DFT results

Q: What does rev-vdW-DF2 give for the H-elimination step SiH<sub>3</sub>N(C(CH<sub>3</sub>)(NCH<sub>3</sub>))(CH<sub>3</sub>)(ad) → SiH<sub>2</sub>N(C(CH<sub>3</sub>)(NCH<sub>3</sub>))(CH<sub>3</sub>)(ad) + H(ad) on the Co/Si termination of CoSi(100) (remark: not checked against measurements)?
A: The reaction energy E<sub>rxn</sub>, non-interacting separate adsorbates is -0.17 eV.

Task: estimate the harmonic transition-state theory on r2SCAN+rVV10//rev-vdW-DF2 result for the reaction Ti(CH2)* → Ti* + CH2* on Al-terminated γ-TiAl(110) (remark: the same calculation in rev-vdW-DF2 missed its lab check on barriers; the energy of spin polarization is rev-vdW-DF2's; the saddle has no imaginary mode on a rigid slab; the barrier may be too low, as DFT didn't follow the whole path; the slab's lower magnetic state isn't used).
Answer: log10 k<sub>b</sub> (s⁻¹ per site, unit coverages) at 300 °C 6.9

Q: What does ωB97X-D3(BJ) give for gaseous BF3(NHMe2)⁺ (doublet, in loosely held pieces, cation of: (dimethylamine)trifluoroboron)?
A: The shortest B–F distance is 1.303 Å and the boron–nitrogen distance is 4.212 Å.

Task: estimate the DFT (r2SCAN) result for diffusion of La-site Y via La vacancies in hexagonal La<sub>2</sub>O<sub>3</sub> (path: the lowest for long-range travel within one plane, charge -3) (remark: a rival form or path lies close; an unconfirmed saddle; not checked against measurements).
Answer: migration energy E<sub>m</sub> at ΔV/V<sub>0</sub> = -1.5% (hydrostatic) 1.999 eV, migration energy E<sub>m</sub> at ΔV/V<sub>0</sub> = +1.5% (hydrostatic) 1.838 eV, activation energy for migration under +2% biaxial strain in the (001) plane 1.936 eV, activation energy for migration in the most favorable orientation, uniaxially stressed along [100] to -1% strain 1.869 eV and activation energy for migration in the most favorable orientation, uniaxially stressed along [100] to +1% strain 1.914 eV